{"formula": "SnPb3Se2Te2", "sg": "C2/m", "xc": "WC", "remark": "doubtful: the gap is so narrow that the bands may be crossed or inverted", "calculated E_g [eV]": 0.14}
{"formula": "RhCu₂", "sg": "I4/mmm", "xc": "PW91", "N(E) within ~0.2 eV of E_F [states/eV per atom]": 1.075, "average v_F [10⁵ m/s]": 3.177}
{"formula": "rutile titanium dioxide(100) surface", "case": "4.6-Å-thick slab", "lab value": "bulk TiO2 (rutile, P42/mnm): smallest direct gap = 3.2 eV", "xc": "HSEsol", "calculated minimum vertical band gap [eV]": 4.911}
{"formula": "Zn₂BVAs₄(100) surface", "sg": "I4̄", "case": "5.3-Å-thick slab", "xc": "PW91", "remark": "doubtful: it includes the strain energy of another functional's geometry", "γ_surf [J/m2]": 0.59}
{"formula": "MoGeSi(001) surface", "sg": "Cmcm", "case": "4.6-Å-thick slab", "xc": "optB88-vdW", "calculated E_g [eV]": 0.00}
{"formula": "SnGe", "sg": "P4/nmm", "case": "substitutional As impurity at the Ge site, 1 out of 16", "xc": "DFT-PBE", "a-axis length [angstrom]": 3.478, "cell parameter along the c axis [angstrom]": 7.785, "average distance from the dopant site to its 9 nearest neighbors [angstrom]": 2.994, "relative change in mean atomic volume [%]": -1.606}
{"formula": "MnFeSb", "sg": "P6̄2m", "xc": "DFT-PBEsol", "N(E) within ~0.4 eV of E_F [states/eV per atom]": 0.766, "spin polarisation near the Fermi level [%]": -46.91, "highest spin moment of any atom [Bohr magnetons]": 3.056}
{"formula": "Li₆AgZn", "sg": "R3̄m", "case": "neutral Ag antisite on the Zn site, relative to the pure elements, supercell of 32 atoms", "xc": "DFT-PBE", "remark": "doubtful: it includes the strain energy of another functional's geometry", "E_f [eV]": -0.19}
{"formula": "B1 calcium telluride(110) surface", "case": "6.7-Å-thick slab", "xc": "DFT (LDA)", "γ_surf [J/m2]": 0.83}
{"formula": "SrCa(110) surface", "sg": "P4/mmm", "case": "8.6-Å-thick slab", "xc": "DFT-PBE", "γ_surf [J/m2]": 0.39}
{"formula": "2H-CdI2", "sg": "P-3m1", "case": "sheet, 2 layers", "xc": "LAK", "CBM effective mass [m0]": 0.47}
{"formula": "Al₆P₃As₂Sb(100) surface", "sg": "C2", "case": "6.0-Å-thick slab", "xc": "LAK", "EA [eV]": 5.05}
{"formula": "In3Ga2Al3N8", "sg": "Pm", "case": "C substituting for N (site 5 of 8), 12.5% C", "xc": "hybrid DFT (HSE06)", "calculated gap between the highest occupied and lowest unoccupied levels [eV]": 0.000}
{"formula": "Ti₂Te₂P", "sg": "R3̄m", "case": "2D form, 1-layer", "xc": "r²SCAN+rVV10", "remark": "doubtful: it includes the strain energy of another functional's geometry", "E_form [eV per atom]": -0.99}
{"formula": "tantala (Ta₂O₅)", "case": "(010) thin film, around 13 angstroms thick, outermost oxygen swapped out for selenium", "xc": "DFT-PBEsol", "average nearest-neighbor distance ⟨d_NN⟩ [angstrom]": 2.108, "thickness d from the bottommost to the topmost atom [angstrom]": 13.70, "nearest-neighbour separation between a substitutional atom and the host film [angstrom]": 2.559}
{"formula": "NaCl", "case": "(110) film, about 8 Å thick", "xc": "DFT-PBE", "ionization potential (IP) [eV]": 6.36}